Computed values

formula, symmetry, functional, calculated band gap [eV]
Sc2O2S, P63/mmc, r2SCAN+rVV10, 2.35
LiCuO, I4/mmm, HSE06, 2.34
MgB2O4, P21, HSE06, 7.90
CdSn4Te5, P3m1, HSE06 with spin-orbit coupling, 0.66